Formula & Space group & Functional & Result \\
\hline
NbSe2 & P-6m2 & r2SCAN+rVV10 & magnetization 0.14 T; DOS spin polarization at E_F -57 % \\
CdK2Np3O12 & P-1 & r2SCAN+U & magnetization 0.034 T \\
Cl8CsNpPb2 & P-1 & r2SCAN+rVV10 & magnetization 0.12 T \\
Al4Ca3CoO10 & Pca2_1 & r2SCAN+U & magnetization 0.15 T \\